DFT results

Calculations on NiCu6Ru2 (Immm) with r²SCAN yield a density of 9.868 g/cm³, a mean distance to the nearest neighbour of 2.451 Å, a lattice constant a of 3.733 Å, a lattice constant b of 7.450 Å, a lattice constant c of 7.770 Å and a mean distance from Cu to its 12 nearest neighbours of 2.572 Å.
With HSE06, we obtain for SrCaO6 (C2) a density of 3.471 g/cm³, a mean distance to the nearest neighbour of 1.685 Å, a mean distance from Sr to its 12 nearest neighbours of 2.773 Å and a mean distance from Ca to its 12 nearest neighbours of 2.696 Å.
Calculations on ordered Mg0.75Cd1.25Si (No. 215) with r²SCAN yield a density of 4.823 g/cm³, a mean distance to the nearest neighbour of 2.746 Å, a lattice constant a of 6.360 Å, a mean distance from Mg to its 4 nearest neighbours of 2.746 Å and a mean distance from Cd to its 4 nearest neighbours of 2.759 Å.
With r²SCAN, we obtain for Cu3Ag4AuAl (No. 8) a density of 10.31 g/cm³, a mean distance to the nearest neighbour of 2.692 Å, a lattice constant a of 11.87 Å, a lattice constant b of 3.862 Å, a lattice constant c of 8.357 Å and a β of the conventional cell of 134.7 °.
With HSE06+D3, we obtain for Ga4Te2SeS (No. 6) a density of 4.896 g/cm³, a mean distance to the nearest neighbour of 2.462 Å, a lattice constant a of 6.693 Å, a lattice constant b of 3.900 Å, a mean distance from S to its 3 nearest neighbours of 2.382 Å and a mean distance from Se to its 3 nearest neighbours of 2.470 Å.
With r²SCAN+D3(BJ), we obtain for Sr3CaS2Cl4 (No. 6) a density of 2.954 g/cm³, a mean distance to the nearest neighbour of 2.834 Å, a lattice constant a of 7.373 Å, a lattice constant b of 4.250 Å, a lattice constant c of 9.462 Å and a β of the conventional cell of 105.3 °.
Calculations on Li2Sr2AsP (Pmc21) with PBEsol yield a density of 3.744 g/cm³, a mean distance to the nearest neighbour of 2.777 Å, a lattice constant a of 4.425 Å, a lattice constant b of 7.925 Å, a lattice constant c of 7.464 Å and a mean distance from As to its 9 nearest neighbours of 2.976 Å.
With r²SCAN, we obtain for In8Al2As8BiSb (No. 6) a density of 5.448 g/cm³, a mean distance to the nearest neighbour of 2.610 Å, a lattice constant a of 7.534 Å, a lattice constant b of 4.346 Å, a lattice constant c of 17.89 Å and a β of the conventional cell of 98.05 °.